Simulation summary

V_O near the a-Al2O3/a-In3GaZn2O8 interface, d = 5.2 Å from interface 2 into a-In3GaZn2O8, first shell 2 In / 2 Zn, EF = EV (a-In3GaZn2O8), μ ref. O2 molecule | HISS (remark: one site in one model; not checked against measurements) | formation energy of the +1 charge state 1.45 eV | formation energy of the 0 charge state 3.86 eV